Calculated properties

Lu2Sn2O7 [Fd-3m], (111) face / r2SCAN (remark: may be polar) / surface energy σ 1.56 J m-2
La2AcWO6Cl3 [P21/m], (1-10) face / r2SCAN+rVV10 / surface energy σ 1.11 J m-2
Ta6Ni16Ge3As4 [I4/mmm], (100) surface, no spin / r2SCAN / surface energy σ 1.90 J m-2
Sr3Ca3RhPd2 [P-62m], (11-20) face / r2SCAN / surface energy σ 0.55 J m-2
Pm2Sn2O7 [Fd-3m], (211) surface / r2SCAN+rVV10 (remark: may be polar) / surface energy σ 2.20 J m-2
Ti4Re3Pd [P4/mmm], (112) face / r2SCAN / surface energy σ 2.76 J m-2
(H3O)UO2(HSeO3)(SeO4) [P21/c], (10-2) face / r2SCAN+D4 / surface energy σ 0.11 J m-2
BaMo3N6 [P-62m], (11-21) face / r2SCAN / surface energy σ 0.35 J m-2
Be4PoTe3 [I-42m], (110) face / r2SCAN+rVV10 / surface energy σ 0.55 J m-2
Fe7Ga [I4/mmm], (114) face / r2SCAN / surface energy σ 2.30 J m-2
IrS2 [P-1], (001) surface / r2SCAN / surface energy σ 0.07 J m-2
CaYGaGeO6 [Pm], (011) face / r2SCAN / surface energy σ 1.48 J m-2